DFT results

Within HSE06-D3(BJ)//r2SCAN+rVV10, the ligand transfer F* + SiHCl(CH3)2 → Cl* + SiHF(CH3)2, which hands Cl to a top Zr atom (originally bonded to 6 F) on amorphous ZrF4 model (1.39 nm^2 surface supercell) (remark: not checked against measurements; one site of one small amorphous model) is found to have a binding energy of the reactant on the surface before reaction (negative if bound) of -0.76 eV, a ΔE_rxn (separated reactants → separated products) of -0.12 eV, an E(adsorbed products) − E(separated reactants) of -0.83 eV and an E_des of the gaseous product of 0.71 eV.
Within transition-state theory on RPBE with PBEsol's prefactor, one Mn adatom at the A step of Pt(111), the step with a square microfacet (remark: the same calculation in r2SCAN+rVV10 missed its lab check on barriers; the prefactor is assumed, and may be tenfold off) is found to have a per-path rate constant for interlayer exchange down the step at 25 °C of 1e+06 s⁻¹, a per-path rate constant for interlayer exchange down the step at 100 °C of 1.9e+07 s⁻¹, a per-path rate constant for interlayer exchange down the step at 250 °C of 5.6e+08 s⁻¹ and a per-path rate constant for interlayer exchange down the step at 400 °C of 3.7e+09 s⁻¹.
Within GGA-PBEsol, rutile-type TiO2 with 2 Sc and 1 W substituted on the Ti sublattice per 16-formula-unit cell (minimum-energy arrangement among those tried, cell and ions relaxed to zero stress, Cm, a ≤ b along the undistorted rutile axes, single-domain state, fixed cell, 0 K) (remark: the same calculation in r2SCAN+rVV10 missed its lab check; the rutile cell can't hold a distortion that may lower it; functionals disagree on how polar it is; undoped rutile TiO2 comes out much too soft) is found to have a static relative permittivity εr (lowest principal value) of 150, a second-largest eigenvalue of the total (electronic + ionic) dielectric tensor of 236 and a largest principal zero-frequency dielectric constant of 279.
Be on C's site next to interstitial H in C (Fd-3m) (net spin 1 μB at charge 0 and 0 μB at charge -1) was studied in r2SCAN meta-GGA, where its total mass-weighted distortion ΔQ (0/-1) equals 0.38 amu^½ Å and its largest shift in atomic position between the relaxed 0 and -1 charge states equals 0.08 Å.
hexafluorobutadiene adsorbed on bare bixbyite Y2O3(111) (coverage 0.52 per nm², intact) was studied in r2SCAN+rVV10 (remark: at best metastable, as a reacted form is lower in r2SCAN+rVV10), where its length of the shortest adsorbate-to-surface C-Y bond equals 2.57 Å, its length of the shortest adsorbate-to-surface F-Y bond equals 2.40 Å, its length of the shortest adsorbate-to-surface C-O bond equals 1.32 Å, its largest change in C-C bond length on adsorption equals 0.182 Å and its largest change in C–F bond distance upon adsorption equals 0.181 Å.
Within r2SCAN on HSE06 geometries, platinum replacing aluminum in alpha-aluminum(III) oxide (R-3c) (charge -1, spin 1, about C3 symmetry, nucleus: Al with 6 O at 1.81 to 1.99 Å, 3.59 Å from the atom with the most spin, mean of 3 alike) (remark: the isotropic part lacks core polarization) is found to have an isotropic ²⁷Al HFCC of 1.57 MHz and an axial part b of the aluminum-27 hyperfine interaction (A∥ = A_iso + 2b) of 0.48 MHz.
Within r2SCAN+rVV10 with HSE06 band edges, carbon replacing selenium in monoclinic diarsenic triselenide (4e position, CN = 2 (As), average neighbour distance 2.41 Å) (remark: a lower state may be missing; a charge may not be stable; a further charge may be stable) is found to have a highest stable charge state of 2 e.
An O atom (neighbours Ga at 1.87 Å (which has 4 O), Ga at 1.88 Å (2 O), Zn at 1.98 Å (4 O); 2.81 Å from the defect) at an O vacancy with one H 2.8 Å away (charge 0; as H on metal; the missing O was bonded to 2 In and 1 Ga; the metals nearest to the vacant site are Ga at 1.8 Å, Ga at 2.3 Å, In at 2.4 Å, Zn at 2.5 Å and In at 2.9 Å) in amorphous 4:2:3 indium-gallium-zinc oxide was studied in r2SCAN meta-GGA (remark: a learned potential made the glass; it may ionize in a larger cell; this form is never the stable one in HSE06), where its s-like net spin within the atom's PAW radius equals 0.006 electrons and its atomic p spin population (PAW sphere) equals 0.042 electrons.
Within r2SCAN+rVV10, layered hexagonal (held flat) AlN with Mg on 25% of the cation sites and Ge on 25% of the cation sites (stress-free, one quasi-random Al24Mg12Ge12N48 cell) (remark: the same calculation in HSE06 missed its lab check) is found to have a calculated band gap Eg (counting any defect levels) of 1.46 eV.
Within B3LYP-D4/C-PCM with no outer waters, [Pb(C2H5O7P2)(H2O)3]⁻(aq) (roughly square pyramidal, singlet, ligand bound by 2 phosphoryl O, protonated at alcohol O and phosphoryl O; ligand, in any protonation state: 1-hydroxyethane-1,1-diphosphonate) is found to have an O–H distance for the bond involving the most positive hydrogen atom of 0.970 Å, a zero-point vibrational energy (ZPVE) of 445.5 kJ mol⁻¹ and a CN of Pb of 5.
Within r2SCAN+rVV10, Be-doped zincblende AlN (18.8% cation substitution) with charge-compensating vacancies on 6.25% of the N sites (fully relaxed Al39Be9N45 supercell, one special quasi-random structure) is found to have a Q_Bader(Al), mean of 2.48 e, a Q_Bader(Be), mean of 1.72 e and a Q_Bader(N), mean of -2.49 e.
The reaction Ge-H* + TiCl4 → Ge-Cl* + TiHCl3 (ligand's swap with surface hydrogen) on Ge(100)-2×1 with both atoms of every dimer capped by a single H (periodic surface cell, 1.28 nm²) was studied in transition-state theory on HSE06-D3(BJ)//r2SCAN+rVV10 with a ωB97M-V cluster correction (remark: not checked against measurements; the products lie above the transition state), where its log₁₀ of the first-order rate constant for reaction from the adsorbed state, in s⁻¹, at 300 °C equals 2.2 and its log₁₀ of the first-order rate constant for reaction from the adsorbed state, in s⁻¹, at 400 °C equals 3.7.
Within RPBE//rev-vdW-DF2, AlH(N(CH3)3)(a) → Al(N(CH3)3)(a) + H(a) over Al-terminated Ni2Al3(10-11) (remark: this method puts whole depositions too far uphill) is found to have a reaction energy E_rxn, non-interacting separate adsorbates of -0.38 eV.
Within r2SCAN+rVV10, the reaction In (adatom) + Ga (top layer) → In (top layer) + Ga (adatom) (incorporation of an adatom) on clean GaSb(110) (1.58 nm² cell) (remark: includes a rearrangement of the surface) is found to have a Bader atomic charge of the In adatom of 0.37 e.
Within HSE06 on r2SCAN+rVV10 geometries, a free-standing (011) film of 8 cation layers cut from monoclinic (P21/c) Hf0.5Zr0.5O2 (Hf and Zr in alternate planes, with 1 × (3 O replaced by 2 N) on each face per 38 Å² cell) (remark: not checked against measurements; the k-mesh can miss a band edge) is found to have an ionisation potential referenced to the higher of the two faces' vacuum levels of 5.82 eV, an ionization energy (IE) on the side with the lower vacuum energy of 5.79 eV, an EEA on the high-vacuum-level side of the film of 1.30 eV, an electron affinity (EA) on the lower-vacuum-level side of 1.26 eV and a calculated band gap Eg (counting any surface states) of 4.53 eV.
Within r2SCAN meta-GGA, interstitial H in zinc-blende GaP (F-43m) (charge +1, C3v symmetry, local vibrational mode: the highest of 4, mainly a stretch of P-H) (remark: rough, as the stretch pulls hard on its neighbours) is found to have a vibrational frequency in the harmonic approximation of 2382 cm^-1, a harmonic vibrational frequency (64-site supercell, single k-point) of 2400 cm^-1 and an ω_harm (defect H → D) of 1705 cm^-1.
Mn on Ga's site next to Si on Ga's site in wurtzite GaN (P63mc) (charge +1, Cs symmetry, local vibrational mode: the 8th highest of 8, in a phonon gap) was studied in r2SCAN meta-GGA (remark: its lab check passed, but had no case like this), where its isotopic shift Δν in the harmonic approximation (³⁰Si relative to ²⁸Si at the Si atom of the defect) equals -4.8 cm^-1.
Within HSE06 hybrid DFT, the sodium-germanium pair (Na_i–Ge_Si) in low quartz (silicon(IV) oxide) (spin magnetic moments of 0 and 1 μB in charge states +1 and 0, respectively, metastable in charge state +1) (remark: one charge is never the lowest (negative U); from an extrapolated curve; such values missed their lab check) is found to have a Franck–Condon relaxation energy in charge state 0 after a vertical transition from charge state +1 of 2.46 eV.
Within LC-ωPBE-D3(BJ)/SMD//B3LYP-D4, the aqueous cleavage of the Ti-N bond of TiF3-NHTi(OH)3 (a cluster model of the oxidised surface of a nitride of Ti) by water (3 further explicit waters, in pure water, hydrolysis) (remark: this method missed its lab check; the change with temperature is unreliable; the metal has fewer neighbors than in many solids, so may react far more easily than its film; the metal may hold too few waters; ωB97M-V's barriers on metals are below measured ones; forms with a further bridge, which can be much lower, were left out) is found to have a log10 of the per-bond transition state theory rate in s⁻¹ at 80 °C in pure H2O of 8.1 and a log10 of the per-bond transition state theory rate in s⁻¹ at 160 °C in pure H2O of 9.1.
Within ωB97M-V/C-PCM//B3LYP-D4, the cleavage of the Si-N bond in Si(NH2)F2-NHSiH3 (Si3N4 cluster model) by aqueous HF in the presence of H3PO4 (extra explicit H2O: 3, etchant: 1 mol/L, preassociated, mechanism: associative) (remark: this method missed its lab check) is found to have a free energy ΔG of the fourth reaction intermediate referenced to infinitely separated reactants (adduct, 25 °C) of -11.1 kJ mol⁻¹, a Gibbs energy of the fifth transition state relative to the separated reactants (Si-O forms, 25 °C) of -4.3 kJ/mol, a Gibbs energy change from the separated reactants to the fifth intermediate (adduct) at 25 °C of -65.3 kJ mol⁻¹, a Gibbs energy of the sixth transition state relative to the separated reactants (Si-N breaks and H transfer, 25 °C) of -29.1 kJ/mol and a relative free energy of the product complex (PC) at 25 °C, with the sum of the isolated reactants set to zero of -79.5 kJ mol⁻¹.
the gas-phase reaction of PtCl2(CO) with Cl2 giving the oxidative-addition product PtCl4(CO) was studied in PW6B95-D3(BJ)//ωB97X-D3(BJ) (remark: the same calculation in ωB97M-V missed its lab check on transition metals' reaction enthalpies), where its enthalpy of reaction at 298 K equals -43.0 kJ mol⁻¹.
the reaction Pt(CH3)3(Cp)* → Pt(cyclo[CCHCHCHCH])(CH3)3* + H* on Si-terminated PtSi(011) (axes b < a < c) precovered with 5.7 I per nm² (1.58 nm² cell) was studied in harmonic transition-state theory on rev-vdW-DF2 (remark: this method missed its lab check on clean surfaces' barriers; the surface itself rearranges; the layer rearranges into a higher form than its reference, and a lower one may exist; may be too fast, as any rise to the separated fragments isn't counted), where its lg(k_fwd/s⁻¹) at 200 °C equals -7.1, its lg(k_fwd/s⁻¹) at 300 °C equals -3.8 and its lg(k_fwd/s⁻¹) at 400 °C equals -1.6.
Within optB88-vdW//rev-vdW-DF2, *SiI4 → *SiI3 + *I on Mo5Si3(110) (Si-terminated) (remark: the same calculation in rev-vdW-DF2 missed its lab check; the barrier may be too low, as DFT didn't follow the whole path; it probably has a faster way to split) is found to have an activation barrier relative to the adsorbed reactant of 0.28 eV and a transition-state energy relative to the gas-phase reactant of -2.40 eV.
Within PBEsol on HSE06 geometries, the niobium-calcium pair (Nb_Hf–Ca_Hf) in monoclinic hafnium(IV) oxide (charge -2, spin 1/2, about C1 symmetry, nucleus: Hf with 7 O at 2.06 to 2.26 Å, 3.44 Å from the atom with the most spin) (remark: hardly checked against measurements for such a metal; the isotropic part lacks core polarization) is found to have a Hf-177 isotropic HFCC of 12.3 MHz and a ¹⁷⁷Hf anisotropic hyperfine parameter b (A∥ = a + 2b) of -0.23 MHz.
the third transition state in the aqueous cleavage of the Ge-Ge bond of Ge(GeH3)2(OH)-GeH3 (a cluster model of germanium) by HF with H3O⁺ (3 further explicit waters, etchant at 1 mol/L, its parts already together, associative path; at this point: 2 H transfers) was studied in ωB97M-V/SMD//B3LYP-D4, where its IAO charge on the central Ge atom equals 0.95 e and its leaving Ge atom charge (IAO) equals -0.26 e.
Ruddlesden-Popper Ca5Hf4O13 (stress-free, space group Cmc21, the ideal Ruddlesden-Popper cell's axes a ≤ b) was studied in r2SCAN+rVV10 (remark: this method missed its lab check), where its soft-mode frequency along the a axis equals 186 cm^-1, its frequency of the b-polarised soft phonon equals 186 cm^-1, its soft-mode wavenumber along c equals 140 cm^-1, its Δε_soft/ε_ion along a equals 0.14, its proportion of the ionic dielectric response along b arising from the soft phonon equals 0.14 and its soft-mode dielectric strength normalised to the sum over all polar phonons (E ∥ c) equals 0.15.
Within ωB97X-D3(BJ), gaseous SbCl2(OSiMe3) (name: dichloro(trimethylsiloxo)antimony) is found to have a Sb(center)–Cl(ligand) distance of 2.342 Å, a Sb–O interatomic distance of 1.900 Å, a ∠Cl–Sb–Cl of 96 ° and an angle subtended at Sb by Cl and O of 98 °.
A Cl atom (bonded to Al, and to Zn of the surface; Cl-Al 2.38 Å, Cl-surface Zn 2.30 Å) of intact adsorbed AlCl3 on hydroxylated wurtzite ZnO(0001) (5.6 bridging OH/nm²) (surface concentration Γ = 0.92 nm⁻²) was studied in r2SCAN on r2SCAN+rVV10 geometries (remark: the slab has an unscreened polarization field; partly dissociated, with a bond stretched by over 18%; at best metastable, as a reacted form is lower; a bond of the surface opens), where its ground-state Bader charge of Cl equals -0.73 e, its Bader charge of Cl with the core hole (hole charge included) equals 0.01 e and its number of electrons gained by the adsorbate on core-hole formation from Bader analysis, which overestimates the charge transfer equals 0.21.
palladium monosilicide (Pnma) (MnP structure with b < a < c, sheared on the (001) plane in the [010] direction, remaining stresses relaxed to zero) was studied in r2SCAN meta-GGA (remark: the structure may change to another form before the highest stress; past the first instability in r2SCAN), where its strain normal to the shear plane at 17.5% shear strain equals 6.0 %, its strain normal to the shear plane at 21% shear strain equals 7.4 %, its strain normal to the shear plane at 24.5% shear strain equals 8.5 %, its strain normal to the shear plane at 26.6% shear strain equals 9.5 %, its strain normal to the shear plane at 28% shear strain equals 10.1 % and its strain normal to the shear plane at 29.8% shear strain equals 11.3 %.
the solid-to-gas transition of CdBr2 (layered structure, space group R-3m, 1 formula unit per primitive cell) was studied in rev-vdW-DF2 (remark: this method missed its lab check on differences between like compounds; the volume may be wrong, to judge by measurements), where its ΔE_ZPE (gas minus crystal) equals -1.5 kJ mol⁻¹.
one Nb atom on free-standing monolayer 1H-MoSe2 with one Se vacancy in the upper face (at the transition state for passing through) was studied in r2SCAN+rVV10 (remark: the highest hop lies on one face, not in the crossing), where its z coordinate relative to the sheet's mid-plane equals -3.03 Å, its QB(Nb) equals 0.97 e, its Hirshfeld magnetic moment of Nb equals 2.71 μ_B, its net magnetic moment (spin) equals 5 μ_B, its r_min(Nb–Se) equals 2.45 Å and its ΔE_def(sheet) equals 0.44 eV.
antipolar orthorhombic (Pbca) ZrO2 with N on 1.56% of the anion sites and H on 1.56% of the anion sites (variable-cell relaxation to zero stress, Zr32O62NH supercell) was studied in GGA-PBEsol (remark: not checked against measurements), where its smallest of the three pseudocubic lattice parameters equals 5.023 Å, its intermediate-length cell edge in the pseudocubic setting equals 5.079 Å and its longest pseudocubic axis equals 5.245 Å.